Computed values

At the HSE06-D3(BJ) level, the band of the rock of CH3 bonded to Si (mixed with the motion of the slab's own bonds; the 3rd highest in wavenumber of 3 such; one mode per cell) at the reacting site after the step O-H* + SiMe3(NMe2) → O-SiMe3* + HNMe2 on hydroxylated (101) face of α-cristobalite SiO2 with 4.9 OH nm⁻² present as single silanols (1.6 nm² supercell) (remark: not checked against measurements; the product may have lower forms; less sure, as it couples to atoms that were held) shows an infrared intensity (per cell, field normal to the surface) of 0.8 km/mol.
According to r2SCAN with a full core hole, the O atom (of those within 4 Å) whose 1s level changes most at an O vacancy (charge 0) in In-Ga-Zn oxide (amorphous, 1:1:4 metal atomic ratio) (remark: such values missed their lab check; a learned potential made the glass; some sites may ionize in a larger cell; some sites include a lasting rearrangement of the glass) has a shift of the centroid of the O K-edge absorption (relative to the same atom without the defect, mean over 25 sites) of -0.07 eV, a shift of the centroid of the O K-edge absorption (relative to the same atom without the defect, lowest of 25 sites) of -0.46 eV, a shift of the centroid of the O K-edge absorption (relative to the same atom without the defect, highest of 25 sites) of 0.29 eV, a scatter (1σ) of the shift of the centroid of the O K-edge absorption (over 25 sites) of 0.19 eV, a shift of the centroid of the O K-edge absorption (relative to the same atom without the defect, mean over the 5 sites where it's bonded to 1 Ga and 3 Zn) of -0.03 eV and a shift of the centroid of the O K-edge absorption (relative to the same atom without the defect, mean over the 3 sites where it's bonded to 2 In and 2 Zn) of 0.05 eV.
At the r2SCAN level, a Ga atom (bonded to 4 O; 3.55 Å from the defect) at interstitial H (charge -1; as a hydroxyl; nearest metals Ga at 2.4 Å, Zn at 2.6 Å, In at 3.0 Å, Ga at 3.1 Å and Ga at 3.5 Å) in amorphous In-Ga-Zn oxide (In:Ga:Zn = 1:2:1) (remark: not checked against measurements; a learned potential made the glass; it may ionize in a larger cell; metals trap two of the electrons, and in HSE06 such forms are almost never as stable as charge +1; without the cell's charged background, about 0.2 eV higher per unit of positive charge; with the core hole its sign may differ) shows an initial-state Ga 1s binding-energy shift (relative to its element's mean in the defect-free film) of -0.14 eV and an initial-state Ga 1s binding-energy shift (relative to the same atom without the defect) of 0.08 eV.
At the DD-PBE0 on r2SCAN geometries level, silver interstitial in amorphous Zn2SiO4 (averaged over the lowest-energy site in each cell) (remark: not checked against measurements; a learned potential made the glass; a charge between them is left out, as it didn't stay on the guest) shows a transition level above valence band (+1/-1) of 4.59 eV.
According to r2SCAN+rVV10, a Cl atom (in Cl3Hf; bonded to Hf; Cl-Hf 2.29 Å) of the adsorbed product of the step HfCl4 → HfCl3* + Cl* on pristine InAs (110) facet (adsorbed at a surface density of 0.64 × 10¹⁴ per cm²) (remark: the product may have lower forms) has a height above the adsorbate-free surface's top heavy atom of 3.5 Å.
At the optB88-vdW//rev-vdW-DF2 level, the step SiH4* + F* → SiH3* + HF* on the C54 TiSi2(131) surface terminated by Si/Ti (setting a < b < c) (remark: the same calculation in rev-vdW-DF2 missed its lab check; a lower path, on which other bonds change too, may exist) shows an activation barrier from the separately adsorbed reactants of 2.00 eV.
According to PBEsol on r2SCAN geometries, Ir migration by the interstitial mechanism in Ti (P63/mmc) (remark: the same calculation in r2SCAN missed its lab check) has an energy of the highest saddle above the substitutional guest of 1.82 eV.
According to rev-vdW-DF2, the dissociation of adsorbed CH3CH2OH into adsorbed CH3CHOH and H on the Ir(111) surface precovered with 1.9 MeCp ligands per nm² (1.61 nm² surface supercell) (remark: this method missed its lab check on clean surfaces' barriers; it binds differently on the clean surface; the clean surface's cell may differ in width) has an energy of the transition state less that on the clean surface, both relative to the gas of 0.14 eV.
At the HSE06+rVV10 on r2SCAN+rVV10 geometries level, one gallium atom on free-standing monolayer 1H-MoSe2 with a vacancy of one molybdenum and all its six selenium neighbours (adsorption site, 74-atom periodic sheet) shows a highest filled level relative to the vacuum (on the atom's side) of -5.71 eV and a lowest empty level relative to the vacuum (on the atom's side) of -5.01 eV.
At the optB86b-vdW on r2SCAN geometries level, Nb diffusion by exchange with a vacancy in orthorhombic Ni2Si (Pnma) (Ni-site species + V_Ni pair, cell setting with b < a < c) (remark: not checked against measurements; activation energies built on it missed their lab check) shows a migration barrier (along [010]) of 1.75 eV, a upper bound on the migration barrier (in all three dimensions) of 2.06 eV and a top of the highest hop in which the guest moves (above the lowest guest-vacancy pair) of 1.29 eV.
At the TASK on r2SCAN+rVV10 geometries level, the Pt(111)/Pca2_1-Hf0.5Zr0.5O2(111)/Pt(111) junction in short circuit (6 cation planes thick, ordered alloy, fcc Pt strained to fit the film, abrupt single-domain model, polarization counted from cubic fluorite, with 1/2 N added for each outermost cation at its top interface, polarized away from the top interface) (remark: the same calculation in HSE06 missed its lab check; an electrode reconstructed) shows an electron barrier (interface that the polarization points away from) of 3.37 eV, an electron barrier (interface that the polarization points toward) of 2.87 eV, a hole barrier (interface that the polarization points away from) of 1.91 eV and a hole barrier (interface that the polarization points toward) of 2.42 eV.
According to rev-vdW-DF2, one Cl adatom on the S-terminated face of free-standing Janus WSSe monolayer (2H phase) has a most stable charge with Fermi level in mid gap of 0.00 e.
At the r2SCAN level, an O atom (bonded to 1 In and 2 Ga; 3.55 Å from the defect) at an O vacancy (charge +2; the missing O was bonded to 1 In and 2 Ga; nearest metals Ga at 2.1 Å, Ga at 2.2 Å, In at 2.8 Å, In at 3.4 Å and In at 3.5 Å) in In-Ga-Zn oxide (amorphous, 3:1:1 metal atomic ratio) (remark: not checked against measurements; a learned potential made the glass; without the cell's charged background, about 0.2 eV higher per unit of positive charge; with the core hole its sign may differ) shows an initial-state O 1s binding-energy shift (relative to its element's mean in the defect-free film) of 0.38 eV and an initial-state O 1s binding-energy shift (relative to the same atom without the defect) of 0.12 eV.
At the optB88-vdW//rev-vdW-DF2 level, atomic H adsorbed on Al-terminated RuAl(100) precovered with 9.3 Al per nm² (1.07 nm² cell) (remark: the same calculation in rev-vdW-DF2 missed its lab check on clean surfaces; the clean surface was searched harder than the layer) shows a change in adsorption energy from the clean surface (positive if weaker) of 0.22 eV.
At the r2SCAN level, diffusion of Ti along the (10-12)[1-210] symmetric tilt GB in hcp Ru (remark: this method missed its lab check; may depend on the cell's width) shows an activation energy in the easiest direction minus the bulk's of -1.40 eV and an activation energy in the easiest direction minus the bulk's, plus the segregation energy of -1.78 eV.
At the HISS level, a silicon dangling bond with three silicon neighbors after hydrogen addition, close to the interface of HfSiO4 with Si(001) (0.6 Å inside the Si from interface 2, where its bottom (001) surface meets HfSiO4) (remark: one site in one model; a lower structure may be missing; the same calculation in HSE06 missed its lab check) shows a passivation reaction energy (negative if exothermic) exchanging atoms with H2 molecules (Fermi level at mid-gap of Si) of -1.25 eV.
At the ωB97M-V//ωB97X-D3(BJ) level, the exchange reaction WOCl4(g) + GeH4(g) → WH(O)Cl3(g) + GeH3Cl(g) (remark: not checked against measurements; part of the path wasn't followed, so the barrier may be higher) shows an activation enthalpy at 298 K (from separated reactants, singlet path) of 90.3 kJ/mol.
At the optB86b-vdW level, a parallel bilayer of CdI2-type ZnCl2 on HfS2 midway between AbC AbC and AbC BcA stacking (stacking written from the bottom layer up, anion sites capitalized, lattice mismatch fully accommodated by strain) (remark: not checked against measurements) shows an energy relative to AbC AbC stacking of 16.00 meV per unit cell, an interlayer spacing between the facing atomic planes of 3.147 Å and an electrostatic potential step (vacuum above minus below) of 72.8 mV.
According to DD-PBE0 on HSE06 geometries, the N-W pair (N_{O}–W_{In}) in monoclinic InGaZnO4 (P2/m) (Ga and Zn ordered in rows, charge +1, spin 1/2, on the In site with 6 O at a mean 2.19 Å and the O site with 1 Ga and 3 In at a mean 2.15 Å, about Cs symmetry, nucleus: O with 1 W at 2.02 Å, 1 Zn at 2.04 Å and 2 In at 2.22 to 2.23 Å, 2.02 Å from the atom with the most spin, mean of 2 alike) (remark: sensitive to the k-mesh) has an isotropic ¹⁷O hyperfine coupling a of -2.80 MHz, an axial ¹⁷O hyperfine coupling b (A∥ = a + 2b) of -4.24 MHz and a net spin on the atom (in its Voronoi cell) of 0.039 electrons.
At the rev-vdW-DF2 level, MoI4/Mo3Si(110) (Si termination, CH3 precoverage 7.4 nm⁻²) (1.35 nm² surface supercell) (remark: this method missed its lab check on clean surfaces; the layer has a lower arrangement that the search missed) shows an adsorption energy (negative if bound) of -0.52 eV.
At the r2SCAN level, vanadium (V, which isn't a vacancy) on Zr's site in monoclinic ZrO2 (P21/c) (net spin 0 μB at charge +1 and 1 μB at charge 0) (remark: the host also self-traps holes; such energies were too low in their lab check) shows a vertical emission energy if radiative (hole capture at charge 0) of 0.63 eV and a vertical photoionization energy (hole release from charge +1) of 2.60 eV.
According to r2SCAN, an O atom (bonded to 2 Ga and 1 Zn at 1.81 to 2.04 Å) in non-crystalline Ga-Zn oxide of metal composition Ga:Zn = 2:1 (defect-free, melt-quenched sample 7) (remark: such values missed their lab check; a learned potential made the glass) has a quadrupole coupling C_Q of ¹⁷O of 5.52 MHz and a field-gradient asymmetry η of 0.76.
According to r2SCAN ΔSCF on r2SCAN+rVV10 geometries, a surface Si atom (bonded to 3 Si, and to N of the adsorbate; 1.7 Å below the adsorbate-free surface's top heavy atom) beside reacted Al(NMe2)3 (turned into C6H18AlClN3 (with Cl from the slab, on Si)) on silicon (100) surface in the 2×1 reconstruction with one chlorine atom bonded to each dimer atom (adsorbed at a surface density of 0.85 × 10¹⁴ per cm²) (remark: its lab check passed, but had no case like this; other products may be lower; less sure, as electrons probably drifted into a level that the hole pulls down) has a core-level Si 2p3/2 binding energy (from the vacuum level of the adsorbate-free surface, calibrated to one measured line) of 105.82 eV, a core-level Si 2p3/2 binding-energy shift (relative to the substrate's own line) of 0.90 eV and a final-state (screening) part of the Si 2p3/2 shift (relative to the substrate's own line) of 0.20 eV.
At the optB88-vdW//rev-vdW-DF2 level, the reaction Ti(CH3)Cl3* → Ti(CH2)Cl3* + H* on Al-terminated γ-TiAl(110) precovered with 6.6 C2H5 per nm² (1.37 nm² cell) (remark: the same calculation in rev-vdW-DF2 missed its lab check on clean surfaces' barriers; the surface itself rearranges; an adsorbed state may be short-lived; the layer rearranges into a higher form than its reference, and a lower one may exist; may include a further rebuilding of the surface) shows an activation barrier from the adsorbed reactant of 2.87 eV.
At the HSE06 on r2SCAN geometries level, a Ga atom (bonded to 4 O; 3.76 Å from the defect) at interstitial H (charge +1; as a hydroxyl; nearest metals Zn at 2.3 Å, Zn at 2.4 Å, Zn at 2.4 Å, Ga at 2.6 Å and Zn at 3.1 Å) in non-crystalline Ga-Zn oxide of metal composition Ga:Zn = 1:5 (remark: such values missed their lab check; a learned potential made the glass; includes a lasting rearrangement of the glass) shows a quadrupole coupling C_Q of ⁷¹Ga of 20.5 MHz.
According to rev-vdW-DF2, the reaction Al(CH3)3* → Al(CH3)2* + CH3* on Al-terminated θ-CuAl2(001) precovered with 1.1 iPr-amd per nm² (1.83 nm² cell, iPr-amd: N,N'-diisopropylacetamidinate) (remark: this method missed its lab check on clean surfaces' barriers; the clean surface's cell may differ in width) has an energy of the transition state less that on the clean surface, both relative to the gas of 0.15 eV.
At the r2SCAN+rVV10 level, w-ZnO:Cd with Cd at 25% of cation sites ((0001) film, in-plane biaxial strain 0%, a single quasi-random Zn36Cd12O48 configuration) (remark: this method missed its lab check) shows an optical permittivity perpendicular to c of 5.05 and an optical permittivity along c of 5.06.
According to r2SCAN+rVV10, antipolar orthorhombic (Pbca) Hf0.5Zr0.5O2 with Ce on 12.5% of the cation sites (clamped to the polar phase's (111) plane at -2% biaxial strain, in its own lowest orientation, one quasi-random Hf14Zr14Ce4O64 cell) has a volume per cation site of 33.61 Å³ and a mean in-plane stress (positive if tensile) of -6.9 GPa.
According to HSE06 at r2SCAN's lattice, Sb on Si's site next to interstitial F in zinc-blende SiGe (F-43m) (an ordered alloy, charge 0, Cs symmetry, local vibrational mode: the 3rd highest of 5 found about its light atoms, in a phonon gap) (remark: its lab check passed, but had no case like this; the defect has a further local mode, which wasn't calculated) has a harmonic wavenumber (64-site cell, one k-point) of 280 cm-1.
At the DD-RSH-CAM level, a K dopant on a Hf site in 1T-HfS2 shows a highest stable charge of 1 e.
According to DD-PBE0 on HSE06 geometries, the Be-Li pair (Be_{Ga}–Li_{Ga}) in beta-Ga2O3 (C2/m) (charge -2, spin 1/2, on the Ga site with 4 O at a mean 1.84 Å and the Ga site with 6 O at a mean 2.00 Å, about C1 symmetry, nucleus: Ga with 4 O at 1.82 to 1.88 Å, 1.88 Å from the atom with the most spin) has a quadrupole coupling eQVzz/h of ⁶⁹Ga of 25.5 MHz and a net spin on the atom (in its Voronoi cell) of -0.007 electrons.
At the r2SCAN level, the Si-Si pair (Si_{Al}–Si_{Al}) in theta-Al2O3 (charge 0, Cs symmetry, atom: the other of the defect's two Si, with 4 O and 1 Si as neighbours) shows a single-atom (Einstein) wavenumber (stiffest axis, with all other atoms held) of 558 cm-1, a single-atom (Einstein) wavenumber (middle axis, with all other atoms held) of 527 cm-1 and a single-atom (Einstein) wavenumber (softest axis, with all other atoms held) of 448 cm-1.